With TM, we obtain for a zirconium atom occupying a hafnium lattice site (Zr<sub>Hf</sub>) in CuFeGa<sub>2</sub>Hf<sub>2</sub>Ir<sub>2</sub> (P-4m2, No. 115) (25% Zr doping) (remark: doubtful: the cells may differ in a second way, such as a distortion that only some of them made, so their differences needn't come from the stated change) a net spin magnetisation per cell of 0.897 Bohr magnetons and a largest atomic spin magnetic moment of 0.712 Bohr magnetons.
With r2SCAN, we obtain for Au<sub>9</sub>Sn(100) surface (C2/m, No. 12) (4.7 Å thick film) a DOS near E<sub>F</sub> (about ±0.2 eV) of 0.266 states/eV per atom.